DFT results

We ran r²SCAN on MnCoAs (Pnma) and found that its magnetization M is 1.03 μ_B/atom.